Simulation summary

[PET-OMAD-S (machine-learned potential)] SnZrC2 (space group P-4m2): energy of mixing ΔE_mix (reference states: ZrC and SnC, both in space group F-43m) = 93.39 meV/atom